DFT results

We ran PBE0-D3(BJ)//ωB97X-D3(BJ) on the gas-phase dissociation SnF4(NHMe2) → SnF3(NHMe2) + F (remark: not checked against measurements) and found that its bond dissociation energy at 0 K is 4.63 eV.